Computed values

| Formula | Symmetry | Case | Method | Remark | Result | lab value |
|---|---|---|---|---|---|---|
| SnBrI3 | P2_1 | P = 1 GPa | HSE06+D3(BJ) | - | calculated Eg^dir 2.520 eV | - |
| Na2Rh | Fm-3m | - | PBEsol | doubtful; without LO-TO splitting | ω_max(Γ) 166 cm^-1 | - |
| SrCoO6I | P312 | - | BLYP | - | E_f -1.12 eV per atom | - |
| Ca3ZnO4 | Pm | - | PBEsol | without LO-TO splitting | ω_max(Γ) 511 cm^-1 | - |
| Al2PSb | R3m | -1.2% equibiaxial strain in (0001) | r²SCAN | - | relative change in the (0001) interplanar spacing 0.593 % | - |
| Zn2HgSe2Te | Cm | [100]–[010] shear strain: +2.25% | r2SCAN+D3(BJ) | - | strain energy 0.829 meV per atom; tangential stress 0.483 GPa | - |
| Pt3Au6ZnHg2 | Cmm2 | - | r²SCAN | - | average bond length from Hg to its 12 closest atoms 2.914 Å | - |
| Mg2HgPb | Fm-3m | - | BLYP | - | GH 4.10 GPa; VRH-averaged elastic modulus E 11.79 GPa; elastic modulus C11 47.99 GPa; elastic modulus C12 24.55 GPa; elastic modulus C44 1.65 GPa; νH 0.439 | - |
| NaSbOCl4 | C2/m | - | BEEF-vdW | - | V/N 24.8 Å3/atom | - |
| GaAl2N3 | P63mc | +1% biaxial strain in the (0001) plane | r²SCAN | without LO-TO splitting | ω_max(Γ) 858 cm^-1 | - |
| SrCa3Pt6Cu2 | R3m | - | PET-OMat-S (machine-learned potential) | - | K0 109 GPa | - |
| calcite CaCO3 | - | P = 4 GPa | HSE06+BSE | - | ground-state direct-exciton binding energy 3.039 eV; lowest optically allowed excitonic transition energy 5.947 eV; refractive index at λ = 589 nm from the Bethe–Salpeter equation 1.731 | CaCO3 (calcite, R-3c) at ambient pressure: refractive index 1.6 (at 589 nm, single value) |
| YNiB2 | Amm2 | P = 2 GPa | HISS | - | lowest Γ-point phonon frequency excluding acoustic modes (imaginary reported as negative) 149.3 cm^-1 | - |
| HfNbC2 | Pmmn | - | r²SCAN | - | EPC constant λ 0.854; conduction-electron mean free path at room temperature 4.075 nm | - |
| NaTl2InBr4 | P2/m | - | PET-MAD-S 1.6 (machine-learned potential) | without LO-TO splitting | ω_max(Γ) 125 cm^-1 | - |
| Pb2MgSSe2 | Imm2 | - | PBEsol | - | E_f -0.76 eV per atom | - |
| Hf3In | Fmmm | - | r2SCAN+D3(BJ)-ATM | - | calculated band-gap energy 0.00 eV | - |
| antifluorite K2S | - | - | PBEsol | - | lattice parameter a 7.344 Å; crystallographic density Dx 1.849 g cm⁻³; average nearest-neighbor distance ⟨dNN⟩ 3.180 Å; d_min(S–first shell) 3.180 Å; maximum distance from S to its first-shell neighbors 3.180 Å | a = 7.406 Å (cubic), density 1.74 g/cm³ |
| MgYScAl | F-43m | - | SevenNet-0 (machine-learned potential) | - | polycrystalline P-wave velocity 5.229 km s⁻¹; speed of sound (shear waves, polycrystal) 2.583 km s⁻¹; elastic-constant Debye temperature TD 303.7 K | - |
| KGeO6I | P312 | - | PBEsol | - | electron effective mass m* 0.63 m₀ | - |
| K4GaB3C4 | Imm2 | - | LDA | - | calculated band-gap energy 0.00 eV | - |
| YCrF6 | R-3 | -3% equibiaxial strain in (0001) | PBE0 | - | lowest Γ-point phonon frequency excluding acoustic modes (imaginary reported as negative) 62.03 cm^-1 | - |
| TiSn2 | I4/mcm | - | PBEsol | - | average DOS within approximately ±0.2 eV of the Fermi level 0.773 states/eV per atom | - |
| YPb2BiO6 | C2/m | - | SevenNet-0 (machine-learned potential) | - | E_f -1.67 eV per atom | - |
| CaAgSeBr | R-3m | - | r2SCAN+D3(BJ) | - | lowest Γ-point phonon frequency excluding acoustic modes (imaginary reported as negative) 38.07 cm^-1 | - |
| Tl2HfBr2I4 | C2/m | - | r²SCAN | - | calculated band-gap energy 2.45 eV | - |
| Mg3HgSe4 | Pm-3m | - | M06-SX | - | calculated band-gap energy 0.00 eV | - |
| Sn2Ge2RuP4 | P1 | - | PBEsol | doubtful | mean electronic dielectric constant ε∞ 19.97; direction-averaged n(0) 4.469 | - |
| LaTeO3F | P-1 | uniaxial [100] strain of +0.5% | PET-OMat-S (machine-learned potential) | - | strain energy 0.128 meV per atom; longitudinal stress in uniaxial tension (+) or compression (−) 0.430 GPa | - |
| Li3AsO4 | I-42m | - | GAM | doubtful | hole effective mass mh* harmonically averaged over directions 9.136 m₀ | - |
| CaMg5Bi4 | P-3m1 | - | rSCAN | - | calculated band-gap energy 0.41 eV | - |
| Cd4Se3O | P-43m | - | r²SCAN | doubtful: the gap is so narrow that the bands may be inverted | hole effective mass mh* harmonically averaged over directions 0.124 m₀ | - |